Formula; Space group; Functional; Result
Nb4CoZn; P4/mcc, #124; r²SCAN; "logarithmic mean energy of the phonons that couple in r2SCAN 16.1 meV; London penetration depth without defects in r2SCAN 86 nm; coherence length without defects in r2SCAN 38 nm; spread of the superconducting gap over the Fermi surface in r2SCAN 47 %; product of λ and the phonons' mean square energy in r2SCAN 249 meV²"
ZrAs; Fm-3m; r²SCAN; "logarithmic mean energy of the phonons that couple in r2SCAN 12.5 meV; London penetration depth without defects in r2SCAN 45 nm; coherence length without defects in r2SCAN 72 nm; spread of the superconducting gap over the Fermi surface in r2SCAN 68 %; product of λ and the phonons' mean square energy in r2SCAN 196 meV²"
MoH2; Fm-3m; r²SCAN; "logarithmic mean energy of the phonons that couple in r2SCAN 17.9 meV; London penetration depth without defects in r2SCAN 38 nm; coherence length without defects in r2SCAN 34 nm; spread of the superconducting gap over the Fermi surface in r2SCAN 41 %; product of λ and the phonons' mean square energy in r2SCAN 1483 meV²"
LiPdH; P4/mmm, #123; r²SCAN; "logarithmic mean energy of the phonons that couple in r2SCAN 46.9 meV; product of λ and the phonons' mean square energy in r2SCAN 1971 meV²"
CaPdH2; P4/mmm; r²SCAN; "logarithmic mean energy of the phonons that couple in r2SCAN 40.7 meV; London penetration depth without defects in r2SCAN 39 nm; coherence length without defects in r2SCAN 1428 nm; spread of the superconducting gap over the Fermi surface in r2SCAN 123 %; product of λ and the phonons' mean square energy in r2SCAN 2180 meV²; thermodynamic critical field at 0 K 5 mT"
Lu2RuZn; Fm-3m, #225; r²SCAN; "logarithmic mean energy of the phonons that couple in r2SCAN 11.4 meV; product of λ and the phonons' mean square energy 59 meV²"
SrAuAl; P213; r²SCAN; "logarithmic mean energy of the phonons that couple in r2SCAN 10.1 meV; product of λ and the phonons' mean square energy 51 meV²"
LaPtPb; P-62m, #189; r²SCAN; "logarithmic mean energy of the phonons that couple in r2SCAN 8.3 meV; product of λ and the phonons' mean square energy 31 meV²"
LaYb; Pm-3m, #221; r²SCAN; "logarithmic mean energy of the phonons that couple in r2SCAN 5.2 meV; London penetration depth without defects in r2SCAN 79 nm; coherence length without defects in r2SCAN 75 nm; spread of the superconducting gap over the Fermi surface in r2SCAN 60 %; product of λ and the phonons' mean square energy in r2SCAN 34 meV²"
Nb6AlTe; F4132; r²SCAN; "logarithmic mean energy of the phonons that couple in r2SCAN 17.4 meV; London penetration depth without defects in r2SCAN 91 nm; coherence length without defects in r2SCAN 14 nm; spread of the superconducting gap over the Fermi surface in r2SCAN 27 %; product of λ and the phonons' mean square energy in r2SCAN 360 meV²"
Mg3ZrN; P3m1; r²SCAN; "logarithmic mean energy of the phonons that couple in r2SCAN 21.7 meV; product of λ and the phonons' mean square energy in r2SCAN 149 meV²"
La3PbC; Pm-3m; r²SCAN; "logarithmic mean energy of the phonons that couple in r2SCAN 12.1 meV; London penetration depth without defects in r2SCAN 88 nm; coherence length without defects in r2SCAN 87 nm; spread of the superconducting gap over the Fermi surface in r2SCAN 92 %; product of λ and the phonons' mean square energy in r2SCAN 275 meV²; depairing current density without defects 15 MA/cm²"
YNb4TcRu4; R-3m, #166; r²SCAN; "logarithmic mean energy of the phonons that couple in r2SCAN 13.6 meV; London penetration depth without defects 82 nm; coherence length without defects in r2SCAN 14 nm; spread of the superconducting gap over the Fermi surface in r2SCAN 54 %; product of λ and the phonons' mean square energy in r2SCAN 289 meV²"
L12 Pt3Pb; Pm-3m; r²SCAN; "logarithmic mean energy of the phonons that couple in r2SCAN 6.5 meV; product of λ and the phonons' mean square energy 15 meV²"
Th4Si3Te2; P-3m1; r²SCAN; "logarithmic mean energy of the phonons that couple in r2SCAN 13.4 meV; product of λ and the phonons' mean square energy in r2SCAN 113 meV²"
CuZnSb; F-43m, #216; r²SCAN; "logarithmic mean energy of the phonons that couple in r2SCAN 9.3 meV; London penetration depth without defects in r2SCAN 40 nm; coherence length without defects in r2SCAN 3473 nm; product of λ and the phonons' mean square energy in r2SCAN 63 meV²"
Li3MgPb4; Im-3m, #229; r²SCAN; "logarithmic mean energy of the phonons that couple in r2SCAN 5.3 meV; London penetration depth without defects in r2SCAN 32 nm; coherence length without defects in r2SCAN 291 nm; spread of the superconducting gap over the Fermi surface in r2SCAN 30 %; product of λ and the phonons' mean square energy in r2SCAN 91 meV²"
Ca2H2Br; P-3m1, #164; r²SCAN; "logarithmic mean energy of the phonons that couple in r2SCAN 29.0 meV; London penetration depth without defects in r2SCAN 102 nm; coherence length without defects in r2SCAN 1365 nm; product of λ and the phonons' mean square energy in r2SCAN 1325 meV²"
PtCuBe2; P4/mmm, #123; r²SCAN; "logarithmic mean energy of the phonons that couple in r2SCAN 15.1 meV; London penetration depth without defects in r2SCAN 32 nm; coherence length without defects in r2SCAN 292 nm; spread of the superconducting gap over the Fermi surface in r2SCAN 55 %; product of λ and the phonons' mean square energy in r2SCAN 419 meV²"
Ac3Ir; P-3m1, #164; r²SCAN; "logarithmic mean energy of the phonons that couple in r2SCAN 4.4 meV; London penetration depth without defects in r2SCAN 97 nm; coherence length without defects in r2SCAN 165 nm; spread of the superconducting gap over the Fermi surface in r2SCAN 103 %; product of λ and the phonons' mean square energy in r2SCAN 22 meV²"
CePt5Si; P4/mmm; r²SCAN; "logarithmic mean energy of the phonons that couple in r2SCAN 12.9 meV; product of λ and the phonons' mean square energy 59 meV²"
Mo4ReP5; P-6m2, #187; r²SCAN; "logarithmic mean energy of the phonons that couple in r2SCAN 21.8 meV; London penetration depth without defects in r2SCAN 50 nm; coherence length without defects in r2SCAN 1123 nm; spread of the superconducting gap over the Fermi surface in r2SCAN 179 %; product of λ and the phonons' mean square energy in r2SCAN 341 meV²"
Zr3NbGa2; P-3m1; r²SCAN; "logarithmic mean energy of the phonons that couple in r2SCAN 15.6 meV; London penetration depth without defects in r2SCAN 78 nm; coherence length without defects 63 nm; spread of the superconducting gap over the Fermi surface in r2SCAN 63 %; product of λ and the phonons' mean square energy in r2SCAN 195 meV²"
Zr4Tc3Pt; Im-3m, #229; r²SCAN; "logarithmic mean energy of the phonons that couple in r2SCAN 17.9 meV; product of λ and the phonons' mean square energy 88 meV²"
La2Pt; Pnma, #62; r²SCAN; "logarithmic mean energy of the phonons that couple in r2SCAN 6.2 meV; London penetration depth without defects in r2SCAN 95 nm; coherence length without defects in r2SCAN 58 nm; spread of the superconducting gap over the Fermi surface in r2SCAN 22 %; product of λ and the phonons' mean square energy in r2SCAN 60 meV²"
SrAgAl; P213; r²SCAN; "logarithmic mean energy of the phonons that couple in r2SCAN 9.1 meV; product of λ and the phonons' mean square energy 58 meV²"
RhBe2; Fd-3m, #227; r²SCAN; "logarithmic mean energy of the phonons that couple in r2SCAN 27.3 meV; London penetration depth without defects in r2SCAN 40 nm; coherence length without defects in r2SCAN 1511 nm; product of λ and the phonons' mean square energy in r2SCAN 550 meV²"